| Formula | System | Theory | Workfunction [eV] |
|---|---|---|---|
| Sc2BC2 | (110) thin film, approx. thickness 9 Å, Be instead of the outermost Sc | DFT (PBEsol) | 5.55 |
| Pt2Mo-type MoNi2 | (110) facet, 10.5 Å slab | DFT (PBEsol) | 5.02 |